DFT results

[r2SCAN with spin-orbit coupling] chalcopyrite MgSnAs2 [I-42d, no. 122], temperature: 300, doping: 20: (S²σ)_max for electron doping (CRTA, τ = 10 fs, T = 300 K) = 1.1 μW/(cm K²), n-type PF_max (best axis, 300 K, τ = 10 fs) = 1.1 μW/(cm K²), p-type conductivity mass at 300 K and a doping level of 10²⁰ cm⁻³ = 0.67 m_e, power factor S²σ at optimal hole doping at 300 K for a relaxation time of 10 fs = 7.9 μW/(cm K²), (S²σ)_max for hole doping along the highest-PF axis (CRTA, τ = 10 fs, T = 300 K) = 8.7 μW/(cm K²)